DFT results

PET-OMat-S (machine-learned potential) predicts that a neutral C interstitial in Y2AuZn3Ga4 (P-4m2) (30-atom cell, from the pure elements) has a formation energy E_f of 2.3 eV.

PBEsol gives the (100) surface of Pd4AuSn (C2/m) (16.7 Å film) an electron work function of 4.6 eV.

r2SCAN gives Al6Pd4Nb5Hf (Amm2, No. 38) a density of 7.491 g/cm^3, an average nearest-neighbor distance of 2.747 Å, a cell length a of 5.943 Å, a b-axis length of 12.62 Å, a lattice constant c of 7.272 Å and an average distance between Hf and its 12 nearest neighbours of 2.894 Å.

MACE-MPA-0 (machine-learned potential) gives SnZn2SiN4 (Pmn2_1, No. 31) an average volume per atom of 12 A^3/atom.

r²SCAN+D3(BJ) gives Hf3TiBi4 (Pmmn) an electronic DOS in a window of about ±0.4 eV centered on the Fermi energy of 0.720 states/eV per atom.

TM predicts that a neutral vanadium vacancy (Vac_V) in Ru4VNb3 (P4/mmm, No. 123) (32-atom cell) has an electronic DOS in a window of about ±0.4 eV centered on the Fermi energy of 0.896 states/eV per atom.

rMS-RPBEl gives SnPbMgS3 (P3m1, No. 156) a calculated occupied-unoccupied gap of 0.119 eV.

LDA predicts that CuAgPS4 (I-4, No. 82) has an electronic DOS in a window of about ±0.4 eV centered on the Fermi energy of 0.543 states/eV per atom.

HSE06+D3(BJ) predicts that iodine incorporated on the astatine sublattice (I_At) in BiSAt (P2_1/m, No. 11) (1 in 8) has a calculated largest spacing between adjacent energy levels near the Fermi level of 1.941 eV and a calculated occupied-unoccupied gap of 1.941 eV.

r²SCAN+rVV10 predicts that a neutral Mn vacancy (site 1 of 3) in Mn4CrO8 (C2/m) (26-atom cell, from the pure elements) (remark: not the ground state) has a formation energy E_f of 4.1 eV.

PET-OMat-S (machine-learned potential) predicts that bromine incorporated on the antimony sublattice (Br_Sb) in zinc blende AlSb (1 in 16) has a substitution energy of 0.9 eV.

HSE12s gives the (010) facet of Al5As2Sb3 (Cm, No. 8) (6.3 Å film) a calculated Eg^dir of 0.847 eV.